Simulation summary

crystal  space group  case  method  result
monoclinic SnGe2Si3N8  C2/m  +1.2% uniaxial strain along [100]  PBEsol  longest distance from Si to its first shell of neighbours 1.985 Å; mean transverse strain -0.229 %
BaPbTi2O6  Pmm2  -  PBEsol  volume 12.5 Å³/atom
tetragonal Ti2HfCN2  I4/mmm  -1.5% uniaxial strain along [001]  r²SCAN  density of states within about 0.2 eV of the Fermi level 0.354 states/eV per atom; energy relative to the unstrained cell 4.383 meV/atom; uniaxial stress, positive in tension -9.294 GPa
trigonal HfTaCN  P3m1  P3m1 order with 25% unlike pairs  PBE  density of states within about 0.4 eV of the Fermi level 0.595 states/eV per atom
monoclinic LiCoHf2F11  C2/m  -  PBE+U  volume 13.7 Å³/atom
cubic Sr6N2BiSb  Fm-3m  -  PBE  bulk modulus 45 GPa
ω-tantalum metal  P6/mmm  -  PBE  mean Fermi velocity 4.468 10⁵ m/s
monoclinic ordered SnSe1.25S0.75  Cm  -1% uniaxial strain along [100]  PBE  energy relative to the unstrained cell 0.479 meV/atom; uniaxial stress, positive in tension -0.575 GPa